Computed values

Calculations on further H atom added to Ru(0001) with an existing H coverage of 5.0 atoms nm⁻² (A = 1.59 nm²) with r2SCAN+rVV10//rev-vdW-DF2 (remark: the same calculation in rev-vdW-DF2 missed its lab check on clean surfaces) yield a ΔE$_{f}$ (vs. H$_{2}$(g)) of -0.68 eV.